Computed values

reaction O2* → 2 O* on Ru(0001) precovered with 1.3 chd per nm², 1.59 nm² cell, chd: 1,3-cyclohexadiene
functional: r2SCAN+rVV10//rev-vdW-DF2
remark: the same calculation in rev-vdW-DF2 missed its lab check on clean surfaces' barriers; an adsorbed state may be short-lived; the search may have missed a lower arrangement of the layer; the saddle is mainly another motion than the bond's breaking
activation barrier from the adsorbed reactant: 0.01 eV

reaction MoCp(CO)(NO)* → MoCp(NO)* + CO* on Mo(111)
functional: optB88-vdW//rev-vdW-DF2
remark: the same calculation in rev-vdW-DF2 missed its lab check; a reactant or product has no intact minimum; further bonds break past the saddle
activation barrier from the adsorbed reactant: 0.26 eV

the reaction BN* → B* + N* on Rh(211)
functional: RPBE//rev-vdW-DF2
activation barrier from the adsorbed reactant: 1.09 eV